Computed values

According to optB88-vdW//rev-vdW-DF2, RhCl(PF3)2* on O-precovered Rh(211), 7.9 O nm⁻² (slab cell with a surface area of 1.78 nm²) (remark: the same calculation in rev-vdW-DF2 missed its lab check on clean surfaces; the surface itself rearranges; the layer rearranges into a higher form than its reference, and a lower one may exist; it may split as it lands; a bond is so stretched that an adsorbate may be little more than its pieces; an adsorbed state may be short-lived) has a change in adsorption energy relative to the clean surface (positive = weaker binding) of 1.53 eV.

According to optB88-vdW//rev-vdW-DF2, NH3(ads) on Mo(110) with an initial acetylacetonate coverage of 1.7 per nm² (1.75 nm² cell, acac: acetylacetonate) (remark: the same calculation in rev-vdW-DF2 missed its lab check on clean surfaces; the search may have missed a lower arrangement of the layer; the clean surface's cell may differ in width) has a change in adsorption energy relative to the clean surface (positive = weaker binding) of 0.19 eV.

At the optB88-vdW//rev-vdW-DF2 level, RuCl2(CO)3 adsorbed on CO-precovered Ru(0001) with 7.9 CO per nm² (slab cell with a surface area of 1.02 nm²) (remark: the same calculation in rev-vdW-DF2 missed its lab check on clean surfaces; an adsorbed state may be short-lived; it may split as it lands) shows a change in adsorption energy relative to the clean surface (positive = weaker binding) of 2.38 eV.

According to RPBE//rev-vdW-DF2, H2 adsorbed on Al/Co-terminated CoAl(110) precovered with 7.7 CH3 per nm² (0.91 nm² cell) (remark: the same calculation in rev-vdW-DF2 missed its lab check on clean surfaces; it may split as it lands; an adsorbed state may be short-lived) has a change in adsorption energy relative to the clean surface (positive = weaker binding) of 0.01 eV.

At the optB88-vdW//rev-vdW-DF2 level, NbBr5 on Si-terminated NbSi2(10-12) with 7.8 Cl atoms per nm² preadsorbed (slab cell with a surface area of 1.53 nm²) (remark: the same calculation in rev-vdW-DF2 missed its lab check on clean surfaces; the surface itself rearranges; an adsorbed state may be short-lived; it may split as it lands; the layer has a lower arrangement that the search missed; it binds differently on the clean surface) shows a change in adsorption energy relative to the clean surface (positive = weaker binding) of 2.05 eV.

According to rev-vdW-DF2, Al(CH3CH(CH2)CH3)3 adsorbed on Al/Ni-terminated NiAl(110) precovered with 1.2 iPr-dad per nm² (1.64 nm² cell, iPr-dad: 1,4-diisopropyl-1,4-diazabutadiene) (remark: this method missed its lab check on clean surfaces; an adsorbed state may be short-lived; it binds differently on the clean surface) has a change in adsorption energy relative to the clean surface (positive = weaker binding) of 0.38 eV.

At the r2SCAN+rVV10//rev-vdW-DF2 level, CH3O(ad) on an Ir(211) slab preloaded with 1.6 C5H4Et groups per nm² (slab cell with a surface area of 1.82 nm²) (remark: the same calculation in rev-vdW-DF2 missed its lab check on clean surfaces; the clean surface's cell may differ in width) shows a change in adsorption energy relative to the clean surface (positive = weaker binding) of 0.10 eV.

At the RPBE//rev-vdW-DF2 level, MoI4 on Si-terminated Mo3Si(110) with 3.7 preadsorbed N(CH3)2 per nm² (slab cell with a surface area of 1.35 nm²) (remark: the same calculation in rev-vdW-DF2 missed its lab check on clean surfaces; the layer rearranges into a higher form than its reference, and a lower one may exist; it may split as it lands; the search may have missed a lower arrangement of the layer) shows a change in adsorption energy relative to the clean surface (positive = weaker binding) of 3.70 eV.